Calculated properties

Compound, Symmetry, Functional, Elastic shear modulus [GPa], Young's modulus (Y) [GPa], measured
NiOs2O6, #136, r2SCAN+U, 84, 223, -
Hf2SeBr2, #194, r2SCAN+D4, 22, 58, -
Z-phase CrNbN, -, r²SCAN, 163, 395, -
Fe3Co3Ga2, Amm2, r²SCAN, 61, 163, -
MgFeTe2, #164, r²SCAN, 23, 61, -
ZnAl2SnAs4, #121, r²SCAN, 40, 100, -
Y4Rh6PtGe6, #229, r²SCAN, 85, 213, -
K8Ru4Nb3SbO24, #221, r²SCAN, 123, 303, -
Mn3Pd2, #71, r²SCAN, 63, 161, -
HfTe2, Fd-3m, r2SCAN+rVV10, 22, 55, -
dimolybdenum pentoxide (Mo2O5), #52, r2SCAN+U, 27, 68, -
zinc-blende lithium iodide, -, r²SCAN, 6, 15, "LiI (NaCl structure, Fm-3m): shear modulus 10.89 GPa (polycrystal, 298 K, Voigt-Reuss-Hill average of single-crystal constants, from single-crystal elastic constants), Young's modulus 27.45 GPa (polycrystal, 298 K, Voigt-Reuss-Hill average of single-crystal constants, from single-crystal elastic constants)"
Ca5Nb3O12, #2, r²SCAN, 80, 204, -
In4Os3TcO14, #166, r²SCAN, 92, 239, -
Sr8YV3O16, I4/m, r2SCAN+U, 63, 161, -
MnP, P63/mmc, r²SCAN, 58, 137, -
MgFeAlTe4, #156, r²SCAN, 10, 26, -
WRu3, #187, r²SCAN, 144, 377, -
Cu4FeAl3O8, #10, r2SCAN+U, 73, 193, -
PaReN3, Pnma, r²SCAN, 100, 268, -
γ-LiFeO2, I41/amd, r2SCAN+U, 90, 223, -
SrSiB2O6, #1, r²SCAN, 51, 127, -
TaNbRu2, #139, r²SCAN, 67.5, 186, -
MnVO4, #8, r2SCAN+U, 56, 142, -
V2Mn3Ge, Cmmm, r²SCAN, 76, 183, -
Co4NiGa5, P4/m, r²SCAN, 83, 217, -
CoAl2, #70, r²SCAN, 30, 84, -
UPt3, Pm-3m, r²SCAN, 60, 164, -
Y3Fe4Ni2Ge6, #139, GGA-PBEsol, 59, 155, -
Heusler Ru2MnGa, #225, r²SCAN, 132, 332, -
SrMn3O4, P-43m, r2SCAN+U, 18, 52, -
holmium oxide chloride (HoOCl), #166, r2SCAN+rVV10, 24, 60, -